{"compound": "α-Al2O3", "space_group": "R-3c, rhombohedral", "system": "C–H defect pair (C_O–H_i), M_tot = 0 μ_B at q = +1, M_tot = 1 μ_B at q = 0", "method": "HISS + one-dimensional multiphonon theory with HSE06 coupling", "remark": "a lower electronic state was found; one vibration describes it poorly; from an extrapolated curve; other routes probably dominate; depends on where the coupling is taken; such values missed their lab check badly, and real capture can be far faster", "direct multiphonon electron capture cross-section at 300 K, charge state +1 [cm²]": 8.8e-18}
{"compound": "wurtzite AlN", "space_group": "P6_3mc, hexagonal", "system": "As at the N position, M_tot = 1 μ_B at q = +1, M_tot = 0 μ_B at q = 0", "method": "HISS + one-dimensional multiphonon theory with HSE06 coupling", "remark": "from an extrapolated curve; such values missed their lab check badly, and real capture can be far faster", "direct multiphonon hole capture cross-section at 300 K, charge state 0 [cm²]": 4.4e-16}
{"compound": "β-Ga2O3", "space_group": "C2/m", "system": "Os on Ga's site, on the Ga site with 6 O neighbours at a mean 2.00 Å, net spin 3 μB at charge +2 and 2 μB at charge +1", "method": "r2SCAN + one-dimensional multiphonon theory with HSE06 coupling", "remark": "from an extrapolated curve; other routes probably dominate; depends on where the coupling is taken; such values missed their lab check badly, and real capture can be far faster", "direct multiphonon electron capture cross-section at 300 K, charge state +2 [cm²]": 8.8e-17}
{"compound": "beta-Si3N4", "space_group": "P6_3/m, hexagonal", "system": "vacancy–H defect pair (v_Si–H_i), spin magnetic moments of 0 and 1 μB in charge states +1 and 0, respectively, metastable in charge state 0", "method": "HSE06 + one-dimensional multiphonon theory", "remark": "the same atoms are lower as another defect; such values missed their lab check badly, and real capture can be far faster", "direct multiphonon hole capture cross-section at 300 K, charge state 0 [cm²]": 5.2e-16, "direct multiphonon hole capture cross-section at 150 K, charge state 0 [cm²]": 7.3e-16, "direct multiphonon hole capture cross-section at 450 K, charge state 0 [cm²]": 4.2e-16, "hole capture coefficient C_p at 300 K by direct multiphonon capture, initial charge state 0 [cm³/s]": 6e-09, "E_a of the hole-capture cross-section σ_p(T) around 300 K (initial charge state q = 0) [eV]": -0.01}